## rocksalt indium monophosphide [Fm$\bar{3}$m, cubic]
DFT (LDA) results
electronic DOS in a window of about ±0.2 eV centered on the Fermi energy: 0.561 states/eV per atom
Fermi-surface average of v$_{F}$: 7.489 10⁵ m/s

## rocksalt strontium monotelluride [Fm$\bar{3}$m, cubic]
DFT-PBE results
mean electronic dielectric constant ε$_{∞}$: 5.939
direction-averaged n(0): 2.437
optical birefringence (extraordinary minus ordinary): 0.000
expt.: refractive index 2.41 (at 589 nm)